ordered Ge0.5Si0.5O2 (space group C2), -1.6% biaxial strain in the (001) plane / PBE (remark: doubtful) / harmonic average of the effective mass of holes over crystal directions 3.287 mₑ
ordered PtSe0.25S1.75, ultrathin sheet, +2% biaxial strain in its plane / PBE / harmonic average of the effective mass of holes over crystal directions 1.082 mₑ / ΔE vs. the undeformed cell 8.940 meV atom⁻¹ / avg. in-plane σ2D (tension > 0) 1.998 N/m
CsPbBr2Cl (space group P4/mmm), +0.8% biaxial strain in the (100) plane / PBEsol / harmonic average of the effective mass of holes over crystal directions 0.155 mₑ / ΔE vs. the undeformed cell 0.800 meV atom⁻¹ / mean in-plane stress (negative in compression) 0.458 GPa
t-zirconium dioxide, +1.5% shear strain between [001] and [100] / r2SCAN (remark: doubtful) / harmonic average of the effective mass of holes over crystal directions 1.516 mₑ